DFT results

formula & symmetry & system & functional & remark & result \\
\hline
tetragonal HfScCu & P4/mmm & - & DFT (r2SCAN) & - & Drude plasma energy (mean over directions) 3.545 eV; Drude plasma energy (in the basal plane) 3.920 eV; Drude plasma energy (along c) 2.639 eV; resistivity times mean free path, ρλ (mean over directions) 10.04 10⁻¹⁶ Ω m²; resistivity times mean free path, ρλ (in the basal plane) 8.434 10⁻¹⁶ Ω m²; resistivity times mean free path, ρλ (along c) 16.21 10⁻¹⁶ Ω m² \\
cubic Y3GaO & Pm-3m & - & DFT-PBEsol & - & Drude plasma energy (mean over directions) 4.060 eV; resistivity times mean free path, ρλ (mean over directions) 15.29 10⁻¹⁶ Ω m²; Poisson's ratio (Hill average) 0.257; longitudinal speed of sound in a polycrystal 5.311 km/s; transverse speed of sound in a polycrystal 3.039 km/s; elastic Debye temperature 370.3 K \\
MoZn3 & P4/mmm & on the lattice of TaZn3 & DFT (r2SCAN) & doubtful & Drude plasma energy (mean over directions) 4.983 eV; Drude plasma energy (along c) 4.861 eV \\
cubic Ta2WRu & Fm-3m & - & DFT-PBEsol & - & Drude plasma energy (mean over directions) 3.994 eV; resistivity times mean free path, ρλ (mean over directions) 20.11 10⁻¹⁶ Ω m² \\